DFT results

Within HSE06, monoclinic Ca2LaInSe2S2 in P2/m is found to have a volume of 27.1 Å³ per atom.

Within MACE-MPA-0 (machine-learned potential), Ba2Ca2Sn2As3P in Cm is found to have a volume of 30.4 Å³ per atom.

triclinic ordered Zr5Mo0.5W0.5 in P-1 was studied in r²SCAN, where its volume equals 21.9 Å³ per atom.

orthorhombic Rb2PdPtO4 in Amm2 was studied in SevenNet-l3i5 (machine-learned potential), where its volume equals 23.0 Å³ per atom.

Within rVV10, monoclinic In2AlGa5Te4S4 in Cm is found to have a volume of 28.0 Å³ per atom.

Within MACE-MPA-0 (machine-learned potential), orthorhombic W2Pd3Pt3 in C222 is found to have a volume of 15.3 Å³ per atom.

orthorhombic Rb2GeCl3Br in Fmm2 was studied in GAM, where its volume equals 34.6 Å³ per atom.

Within EAM (force field), trigonal CoAl5 in P-3m1 is found to have a volume of 15.7 Å³ per atom.